rhombohedral Al4Ir3 [R-3m, #166]
functional: r²SCAN+rVV10+SOC
formation energy: -0.87 eV per atom

Sr7CaNi4 [P1]
functional: DFT-HSE06
remark: doubtful: it includes the strain energy of another functional's geometry
formation energy: 0.00 eV per atom

monoclinic Y6AsBi3Sb2 [C2, #5]
functional: SevenNet-l3i5 (machine-learned potential)
formation energy: -1.08 eV per atom

orthorhombic VLaSrO4 [Cmcm, #63]
functional: DFT-PBEsol
formation energy: -2.97 eV per atom